CdZnNa₄S₄ (I222, no. 23) was studied in SCAN (remark: doubtful: it includes the strain energy of another functional's geometry), where its formation energy per atom equals -1.11 eV atom⁻¹. Within PBE, Pb₄S₂SeTe (Cm, no. 8) is found to have a formation energy per atom of -0.49 eV atom⁻¹. Ta2ZnS4 (P-3m1) was studied in PET-MAD-S 1.6 (machine-learned potential) (remark: doubtful: it includes the strain energy of another functional's geometry), where its formation energy per atom equals -1.03 eV atom⁻¹. GaInSc₂O₆ (P-3m1, no. 164) was studied in MACE-MPA-0+D3(BJ) (machine-learned potential), where its formation energy per atom equals -2.70 eV atom⁻¹. Within rSCAN, SiGeO₄ (Pnc2, no. 30) (remark: doubtful: it includes the strain energy of another functional's geometry) is found to have a formation energy per atom of -2.27 eV atom⁻¹. Within PBEsol, anatase HfO2 (I41/amd) is found to have a formation energy per atom of -3.65 eV atom⁻¹. Experiment gives HfO2 (monoclinic, P21/c) a formation enthalpy of -1144.7 kJ/mol (298 K). Within SevenNet-0 (machine-learned potential), Al₃In₅P₇As (Cm, no. 8) is found to have a formation energy per atom of -0.36 eV atom⁻¹. CuCoCr (Imm2, no. 44) was studied in optB88-vdW (remark: doubtful: it includes the strain energy of another functional's geometry), where its formation energy per atom equals 0.18 eV atom⁻¹. Within MACE-MPA-0 (machine-learned potential), rock-salt niobium monocarbide (Fm-3m, no. 225) is found to have a formation energy per atom of -0.55 eV atom⁻¹. Experimentally, NbC (Fm-3m) has a formation enthalpy of -140.4 kJ/mol (298 K). sodium trisulfide (Cmc2₁, no. 36) was studied in MACE-MPA-0 (machine-learned potential) (remark: doubtful: it relaxed to a cell whose proportions differ from the given one's by over 8%), where its formation energy per atom equals -0.66 eV atom⁻¹. Experiment gives Na2S3 (phase not stated) a formation enthalpy of -103.4 kcal/mol (298 K). Within AM05, Ni₃Pt₂CoFe₂ (C2/m, no. 12) (remark: doubtful: it includes the strain energy of another functional's geometry) is found to have a formation energy per atom of -0.09 eV atom⁻¹. Within SevenNet-0 (machine-learned potential), Sr2ZrHfO6 (I4/m) is found to have a formation energy per atom of -3.35 eV atom⁻¹. TaTiS2Se2 (C2/m) was studied in r2SCAN (remark: doubtful: it includes the strain energy of another functional's geometry), where its formation energy per atom equals -1.23 eV atom⁻¹. Within PBE, ruthenium(IV) oxide (P4₂/mnm, no. 136) (remark: doubtful: it includes the strain energy of another functional's geometry) is found to have a formation energy per atom of -1.00 eV atom⁻¹. Experiment gives it a formation enthalpy of -305 kJ/mol (tetragonal, 298 K). Within r2SCAN, Ni₄CoFeB₆ (Cm, no. 8) (remark: doubtful: it includes the strain energy of another functional's geometry) is found to have a formation energy per atom of -0.25 eV atom⁻¹. Within PBEsol, nickel trialuminide (P2₁/m, no. 11) is found to have a formation energy per atom of -0.25 eV atom⁻¹. Experimentally, NiAl3 (orthorhombic, Pnma) has a formation enthalpy of -150.6 kJ/mol (298 K).